Calculated properties

| Formula | System | Functional | Remark | Result |
|---|---|---|---|---|
| CHF3 on the (0001) face of low-quartz SiO2 bearing 9.7 geminal silanol groups per nm² | adsorbed as the whole molecule, 0.70 per square nanometre | r2SCAN+rVV10 | - | q_ads (Bader, net) -0.01 e; adsorbate-induced shift of the vacuum level -0.01 eV |
| Ru(Me-amd)2 adsorbed on Ru(10-15) | Me-amd: N,N'-dimethylacetamidinate | rev-vdW-DF2 | - | total net Bader charge summed over the adsorbate atoms -0.68 e; adsorbate-induced work function change, one adsorbate per 1.69 nm² -1.26 eV; highest unscaled harmonic adsorbate frequency ω_max 3065 1/cm |
| HNEtMe adsorbed on hydroxylated monoclinic HfO2(-111), with 2.3 terminal OH and 2.3 bridging OH per nm² | coverage 0.76 per nm², intact | r2SCAN+rVV10 | - | q_ads (Bader, net) 0.05 e; adsorbate-induced shift of the vacuum level -0.44 eV |
| NH3 on NH/Ir(111) at a precoverage of 7.8 NH/nm² | surface cell area 1.03 nm² | rev-vdW-DF2 | - | total net Bader charge summed over the adsorbate atoms 0.14 e; change in work function due to adsorption -0.43 eV; highest unscaled harmonic adsorbate frequency ω_max 3422 1/cm |
| CO on C-precovered Mo(110) (5.3 C/nm²) | surface cell area 1.12 nm² | rev-vdW-DF2 | the surface itself rearranges; the layer has a lower arrangement that the search missed | total net Bader charge summed over the adsorbate atoms -1.15 e; change in work function due to adsorption -0.09 eV; highest unscaled harmonic adsorbate frequency ω_max 1203 1/cm |
| HCOOH on CH2CHCH2/Rh(111) at a precoverage of 3.0 CH2CHCH2/nm² | surface cell area 1.01 nm² | rev-vdW-DF2 | - | total net Bader charge summed over the adsorbate atoms -0.09 e; change in work function due to adsorption -0.25 eV; highest unscaled harmonic adsorbate frequency ω_max 2960 1/cm |
| Br2 adsorbed on Si(100)-(2×1), with one H on each dimer atom | coverage 0.85 per nm², intact | r2SCAN+rVV10 | at best metastable, as a reacted form is lower in r2SCAN+rVV10 | q_ads (Bader, net) -0.13 e; adsorbate-induced shift of the vacuum level 0.36 eV |
| surface-bound MoO(NH3)Cl3 on (001)-oriented, Mo/N-terminated beta-phase Mo2N | - | rev-vdW-DF2 | - | total net Bader charge summed over the adsorbate atoms -1.23 e; adsorbate-induced work function change, one adsorbate per 1.08 nm² -0.78 eV; highest unscaled harmonic adsorbate frequency ω_max 3471 1/cm |